First-principles data

rVV10 predicts that a 2D sheet of Cl₃HMn (P1̄) (1 ML) (remark: not the ground state) has an electron affinity of 4.4 eV. HSE06 hybrid DFT predicts that Cd₂MgSe₃(110) surface (C2/m) (11.2 Å thick film) has an electron affinity of 3.8 eV. r2SCAN+D3(BJ) gives a sheet of InSeF (C2/m) (2 layers) an electron affinity of 4.4 eV. HSE06 hybrid DFT gives the (001) surface of BaMgO2 (Pnma) (12.0 Å film) an electron affinity of 1.5 eV. r2SCAN+D3(BJ) predicts that the (010) surface of MgZnS2 (Pmc21) (20.3 Å film) has an electron affinity of 3.1 eV. r2SCAN meta-GGA gives nickel stannate(0001) surface (R3̄) (9.2 Å thick film) an electron affinity of 4.6 eV. HISS predicts that HNa₂PZn(100) surface (P2₁/m) (12.0 Å thick film) has an electron affinity of 0.9 eV. r2SCAN meta-GGA predicts that ordered SrS₀.₂₅Se₀.₇₅(010) surface (P2/c) (8.7 Å thick film) has an electron affinity of 1.9 eV. r2SCAN meta-GGA predicts that AsGa₃P₂(010) surface (Cc) (5.8 Å thick film) has an electron affinity of 4.9 eV. optB88-vdW gives Cl₅Cs₂Tl₃(010) surface (C2/m) (6.8 Å thick film) an electron affinity of 2.1 eV. r2SCAN+D4 gives Al₅As₆In(100) surface (C2) (12.2 Å thick film) an electron affinity of 4.2 eV. HSE06 hybrid DFT predicts that the (110) surface of CsK2Sb (Fm-3m) (6.0 Å film) has an electron affinity of 1.6 eV. In the lab, CsK2Sb (cubic, Fm-3m) shows an electron affinity of 1.1 eV (p-type). DFT (PBEsol) predicts that BaO₃Sn₂(001) surface (Imma) (15.4 Å thick film) has an electron affinity of 3.3 eV. HSE06+D3 gives a 2D sheet of ordered MoS₁.₅Te₀.₅ (C2/m) (2 layers thick) an electron affinity of 4.6 eV. AM05 predicts that the (100) surface of MnNbO4 (I-4m2) (3.9 Å film) has an electron affinity of 5.2 eV. HSE06 hybrid DFT gives the (010) surface of KAuSe (Cmcm) (4.1 Å film) an electron affinity of 1.6 eV. r2SCAN+rVV10 predicts that the (100) surface of Sr2ZnPBi (Cmc21) (8.8 Å film) has an electron affinity of 2.8 eV. r2SCAN meta-GGA predicts that a (010)-cut slab of manganese orthogermanate (roughly 14 Å in thickness, outermost Mn sites occupied by Co) has an electron affinity of 4.3 eV. N12-SX gives Br₄I₂Rb₂Ti(010) surface (C2/m) (7.5 Å thick film) an electron affinity of 4.2 eV. HSE06 hybrid DFT gives the (11-20) surface of Cs2K2CdP2 (R-3m) (5.8 Å film) an electron affinity of 1.3 eV. rVV10 predicts that a sheet of Mg2Al2S2Se3 (P-3m1) (1 layer) has an electron affinity of 3.6 eV. HSE12s predicts that ordered Ca₂NCl₀.₅I₀.₅(112̄0) surface (R3̄m) (9.2 Å thick film) has an electron affinity of 1.9 eV. r2SCAN meta-GGA predicts that FeLiO₆Si₂(110) surface (C2/c) (12.6 Å thick film) (remark: not the ground state) has an electron affinity of 5.5 eV. HSE06 hybrid DFT predicts that FGaMoO₄(100) surface (P4/nmm) (6.8 Å thick film) has an electron affinity of 4.3 eV. r2SCAN meta-GGA predicts that AgGaO₄Zn₂(100) surface (I4̄2m) (7.2 Å thick film) has an electron affinity of 5.8 eV. DFT (PBEsol) gives the (100) surface of Mg3Pb4Se7 (C2/m) (8.3 Å film) an electron affinity of 4.5 eV. HSEsol predicts that a 2D sheet of I₂O₂Sr₂Zn has an electron affinity of 3.1 eV. WC gives ordered Mg₀.₂₅Cd₀.₂₅Hg₀.₅Te(112̄0) surface (R3m) (6.9 Å thick film) an electron affinity of 3.6 eV. DFT-LDA predicts that HgO₂Rb₂(110) surface (I4/mmm) (5.8 Å thick film) has an electron affinity of 2.0 eV. N12-SX predicts that CuMgP(110) surface (F4̄3m) (8.2 Å thick film) has an electron affinity of 2.6 eV. HSE06 hybrid DFT predicts that ordered Ga₀.₂Al₀.₈As₀.₈Sb₀.₂(100) surface (I4̄m2) (8.2 Å thick film) has an electron affinity of 4.0 eV. HSE06 hybrid DFT predicts that the (11-20) surface of CdGaAsS (R3m) (12.1 Å film) has an electron affinity of 3.8 eV.